When interstitial hydrogen near the interface between Si<sub>2</sub>N<sub>2</sub>O and Si(001) (4.5 Å into the amorphous Si2N2O from interface 2, bonded to 1 N at charge +1, bonded to 2 Si at charge -1, Fermi level at the VBM of Si, against H2 molecules) is calculated with DFT (r2SCAN) (remark: one site in one model; not checked against measurements), the formation energy (charge 0) is 2.54 eV and the formation energy (charge -1) is 2.18 eV. We ran HISS on the N dopant at the O site of amorphous Ga-Zn-O with cation ratio Ga:Zn = 1:5 (oxygen position formerly bound to gallium (1.81 Å) and zinc (1.86, 1.92 Å), electron chemical potential at the CBM, atomic references ½N<sub>2</sub> and ½O<sub>2</sub>) (remark: a learned potential made the glass; not checked against measurements, and a related check on crystals missed; a single hole may be bound too weakly; one site in one model) and found that its formation energy (charge 0) is 4.56 eV. We ran r2SCAN+rVV10//rev-vdW-DF2 on BHF adsorbed on Mo(110) (remark: the same calculation in rev-vdW-DF2 missed its lab check) and found that its formation energy (against BH3(g), HF(g) and H2(g)) is -3.26 eV. We ran r2SCAN+rVV10//rev-vdW-DF2 on CFC(O)O/Cu(111) (remark: the same calculation in rev-vdW-DF2 missed its lab check) and found that its formation energy (against H2O(g), CH4(g), HF(g) and H2(g)) is 5.40 eV. We ran RPBE//rev-vdW-DF2 on CH<sub>3</sub>CH<sub>2</sub>CH<sub>2</sub>/C49-TiSi<sub>2</sub>(021) (Si-terminated, a < c < b) (remark: the same calculation in rev-vdW-DF2 missed its lab check) and found that its formation energy (against CH4(g) and H2(g)) is 1.90 eV. We ran optB88-vdW//rev-vdW-DF2 on SiHI/NbSi<sub>2</sub>(10-12) (Si-terminated) (remark: the same calculation in rev-vdW-DF2 missed its lab check) and found that its formation energy (against SiH4(g), HI(g) and H2(g)) is -1.62 eV. When O_i defect in amorphous In-Ga-Zn oxide, cation ratio In:Ga:Zn = 2:3:1 (peroxide dumbbell when relaxed at charge 0, O–Ga bonds of 1.93/1.96 Å at one end and 2.00/2.07 Å at the other, ε<sub>F</sub> at CBM, vs. ½O<sub>2</sub>) is calculated with DFT (r2SCAN) (remark: a learned potential made the glass; not checked against measurements, and a related check on crystals missed; one site in one model; includes a lasting rearrangement of the glass), the formation energy (charge -2) is -0.55 eV. When W(CH<sub>2</sub>) adspecies on the Si termination of tetragonal WSi<sub>2</sub>(112) is calculated with optB88-vdW//rev-vdW-DF2 (remark: the same calculation in rev-vdW-DF2 missed its lab check), the formation energy (against W(s), CH4(g) and H2(g)) is 1.55 eV. When O_i defect in amorphous In-Ga-Zn oxide, cation ratio In:Ga:Zn = 3:2:1 (at a site where it rests at charge 0 as a peroxide ion, with O bonded to Ga at 1.97 Å, Ga at 2.02 Å, Zn at 2.15 Å, and O bonded to In at 2.18 Å, Zn at 2.24 Å, Fermi level at the conduction band minimum, against ½O2) is calculated with DFT (r2SCAN) (remark: a learned potential made the glass; not checked against measurements, and a related check on crystals missed; a single hole may be bound too weakly; one site in one model), the formation energy (charge -1) is 0.46 eV. We ran r2SCAN+rVV10//rev-vdW-DF2 on Ti(N(CH3)2)2(HCl)(NH2) adsorbed on N/Ti-terminated TiN(100) (remark: the same calculation in rev-vdW-DF2 missed its lab check; some starts fell apart, so it may be short-lived) and found that its formation energy (against Ti(s), CH4(g), NH3(g), HCl(g) and H2(g)) is -0.04 eV. When CHCCCH<sub>2</sub>CHC/Rh(211) is calculated with r2SCAN+rVV10//rev-vdW-DF2 (remark: the same calculation in rev-vdW-DF2 missed its lab check; the slab's lower magnetic state isn't used), the formation energy (against CH4(g) and H2(g)) is 5.97 eV. When Al(CH<sub>2</sub>CHCH<sub>2</sub>)(N(CH<sub>3</sub>)<sub>2</sub>) on the Al/Co-terminated CoAl(110) surface is calculated with RPBE//rev-vdW-DF2 (remark: the same calculation in rev-vdW-DF2 missed its lab check), the formation energy (against Al(s), CH4(g), NH3(g) and H2(g)) is 4.56 eV. We ran optB88-vdW//rev-vdW-DF2 on C adatom on Ru(10-15) (remark: the same calculation in rev-vdW-DF2 missed its lab check) and found that its formation energy (against CH4(g) and H2(g)) is 1.15 eV. When interstitial oxygen in amorphous InGaZnO<sub>4</sub> (local structure when q = 0: peroxide unit, one O bound to Ga/Zn at 1.88/2.07 Å, the other to Zn/Zn at 2.00/2.22 Å, E<sub>C</sub> − E<sub>F</sub> = 0, energy referred to ½O<sub>2</sub>) is calculated with hybrid DFT (HSE06) (remark: a learned potential made the glass; not checked against measurements, and a related check on crystals missed; one site in one model; includes a lasting rearrangement of the glass), the formation energy (charge -2) is -0.95 eV. We ran hybrid DFT (HSE06) on one added water molecule (whole or as two hydroxyls) in amorphous In-Ga-Zn oxide (In:Ga:Zn = 1:3:2) (at a site beside a void where it rests at charge 0 as two hydroxyls, with O bonded to Ga at 1.91 Å, Zn at 2.05 Å, and O bonded to Zn at 2.03 Å, Zn at 2.06 Å, In at 2.17 Å, Fermi level at the conduction band minimum, against water vapour) (remark: a learned potential made the glass; not checked against measurements, and a related check on crystals missed; without dispersion; one site in one model; includes a lasting rearrangement of the glass) and found that its formation energy (charge 0) is -1.17 eV. When F_i defect in amorphous In-Ga-Zn oxide, cation ratio In:Ga:Zn = 1:2:1 (site where it relaxes to a fluoride ion in the -1 charge state, F coordinated to two Zn (2.05, 2.14 Å) and one In (2.38 Å), Fermi level at the CBM, referenced to ½F<sub>2</sub>) is calculated with HSE06 (relaxed in HSE06) (remark: a learned potential made the glass; not checked against measurements; one site in one model), the formation energy (charge -1) is -3.28 eV. When C adatom on Al-terminated RuAl(100) is calculated with rev-vdW-DF2 (remark: this method missed its lab check), the formation energy (against CH4(g) and H2(g)) is 2.53 eV. When a neutral Ta vacancy in Ta4N3 (I4/mmm) (an ordered alloy, rich limits set by the pure elements or spontaneous vacancies, ignoring other compounds) is calculated with PBEsol on r2SCAN geometries (remark: not checked against measurements), the formation energy (Ta-rich) is 1.01 eV and the formation energy (N-rich) is 0.00 eV. We ran optB88-vdW//rev-vdW-DF2 on AlCpI adsorbed on Al/Ni-terminated NiAl(110) (remark: the same calculation in rev-vdW-DF2 missed its lab check; some starts fell apart, so it may be short-lived) and found that its formation energy (against Al(s), CH4(g), HI(g) and H2(g)) is 3.10 eV. When O interstitial in an amorphous Ga-Zn mixed oxide (Ga:Zn = 2:1 by moles of metal) (at a site where it rests at charge 0 as a peroxide ion, with O bonded to Ga at 1.94 Å, Ga at 1.96 Å, and O bonded to Ga at 1.89 Å, Zn at 2.33 Å, Fermi level at the conduction band minimum, against ½O2) is calculated with HISS (remark: a learned potential made the glass; not checked against measurements, and a related check on crystals missed; one site in one model), the formation energy (charge 0) is 0.84 eV and the formation energy (charge -2) is -3.39 eV. When CH<sub>3</sub>CH<sub>2</sub>C(ads) on the mixed Sc–Si termination of ScSi(010) (unit cell edges c < a < b) is calculated with rev-vdW-DF2 (remark: this method missed its lab check; the program warned about an electronic state), the formation energy (against CH4(g) and H2(g)) is 2.54 eV. We ran RPBE//rev-vdW-DF2 on CHC on Ni/Si-terminated NiSi(111) with 10.4 preadsorbed Si atoms per nm² (periodic surface cell of 1.16 square nanometres) (remark: the same calculation in rev-vdW-DF2 missed its lab check on clean surfaces) and found that its formation energy (against CH4(g) and H2(g)) is 3.52 eV and its change in adsorption energy from the clean surface (positive if weaker) is -0.13 eV. When CH<sub>3</sub>CH<sub>2</sub>CH<sub>2</sub>CH<sub>2</sub> adsorbed on the Al-terminated (110) surface of γ-TiAl is calculated with RPBE//rev-vdW-DF2 (remark: the same calculation in rev-vdW-DF2 missed its lab check), the formation energy (against CH4(g) and H2(g)) is 3.40 eV. When SiH<sub>3</sub>SiH/δ-Ni<sub>2</sub>Si(100) (Ni-terminated, axes b < a < c) is calculated with RPBE//rev-vdW-DF2 (remark: the same calculation in rev-vdW-DF2 missed its lab check), the formation energy (against SiH4(g) and H2(g)) is -1.49 eV.